SeS2 [P1], Ga substituting for Se (site 1 of 2), 1 in 12; rVV10; computed widest band gap in the vicinity of the Fermi level 0.614 eV; computed energy of the lowest unoccupied state relative to the highest occupied state 0.132 eV
Heusler LiNi2Ge [Fm-3m], substitutional manganese on the nickel site, on 1 of 16 sublattice sites; r²SCAN; D(E) averaged from about 0.4 eV below to about 0.4 eV above EF 0.518 states/eV per atom; spin polarisation of the electronic states near the Fermi level -8.38 %; total spin magnetic moment of the cell 6.008 μ_B; largest atomic spin magnetic moment 3.705 μ_B
Hf4CuP(101) surface [P4/mcc], 8.1 Å thick layer; BEEF-vdW; workfunction 3.8 eV
CoNi2AgAl4 [P4/mmm], neutral vacancy on the cobalt sublattice, 32-atom supercell; PBEsol+DMFT; long-time d-shell moment in the paramagnet (maximum over sites) 0.245 μ_B; largest instantaneous d-shell magnetic moment 1.331 μ_B
Ba2HgAsSb [P21/m], (010) surface, 7.1 Å film; optB88-vdW (remark: doubtful: it includes the strain energy of another functional's geometry); surface energy per unit area 0.7 J/m^2
ZnAl2O4 spinel [Fd-3m], Zr substituting for Zn, 1 in 8; MACE-MPA-0 (machine-learned potential); substitution energy E_sub -2.0 eV
CoPd3Ni3 [R3m]; MACE-MPA-0 (machine-learned potential); formation enthalpy 0.1 eV/atom
1T-tantalum disulphide, substitutional zinc on the tantalum site, doped with 25% zinc; TASK; D(E) averaged from about 0.4 eV below to about 0.4 eV above EF 0.254 states/eV per atom
Hg2Zn2STe3 [Cm]; SevenNet-l3i5 (machine-learned potential); formation enthalpy -0.3 eV/atom
MgYSn2(100) surface [I4/mmm], 6.8 Å thick layer; GGA-PBEsol; D(E) averaged from about 0.2 eV below to about 0.2 eV above EF 0.488 states/eV per atom
zirconium monophosphide [R3m]; SG4; D(E) averaged from about 0.4 eV below to about 0.4 eV above EF 0.284 states/eV per atom
Ba2Sr2SnS5 [Cm]; DFT-LDA; mean atomic volume 28 Å³/atom